Calculated properties

monoclinic Al3InNP3 [#8] by PBE0 → energy of mixing from In4NP3 and Al4NP3 in the Cm structure -34.99 meV/atom
monoclinic Al2In2NP3 [#8] by PBE0 → energy of mixing from In4NP3 and Al4NP3 in the Cm structure 52.97 meV/atom